First-principles data

crystal	system	theory	remark	core-level Sb 3d5/2 binding-energy shift (relative to Sb bonded to 3 N in gaseous Sb(NMe2)3) [eV]	final-state (screening) part of the Sb 3d5/2 shift (relative to Sb bonded to 3 N in gaseous Sb(NMe2)3) [eV]
low-cristobalite SiO2 (101) facet terminated by single silanols at 4.9/nm²	Sb atom (in C2H7NOSb; bonded to O and N, and to O of the surface) of the adsorbed product of the step O-Sb(NMe2)2* + H2O → O-Sb(NMe2)(OH)* + HNMe2 (earlier: Sb(NMe2)3 binds at O-H and loses NMe2 as HNMe2), coverage 0.61 per nm²	r2SCAN ΔSCF on r2SCAN+rVV10 geometries	not checked against measurements; the product may have lower forms; less sure, as electrons probably drifted into a level that the hole pulls down	1.87	-0.22